{"compound": "As3 Cd6 P9 Si5 Sn1", "space_group": "P1, no. 1", "system": "distant pair", "method": "HSE06", "lattice constant a [Å]": 10.60, "lattice constant b [Å]": 10.62, "lattice constant c [Å]": 11.61, "shortest distance between the two Sn atoms [Å]": 6.740}
{"compound": "HfZr2Pt2Se10", "space_group": "C2/m", "method": "HSE06+D3", "volume [Å³/atom]": 24.5}